First-principles data

WCl₆ on the bare copper (111) surface, coverage 1.14 per nm², intact / r²SCAN+rVV10 / shortest bond from adsorbate Cl to surface Cu 2.30 Å / largest change in W-Cl bond length on adsorption 0.180 Å